DFT results

compound; space group; method; nearest atom-pair distance across the interlayer gap [Å]
Au2O(SeO3)2; Pba2; r²SCAN+rVV10; 2.86
Cu2As4S3Cl2; P21/m; r²SCAN+rVV10; 3.25
Ni2PtTe6; #12; r²SCAN+rVV10; 3.46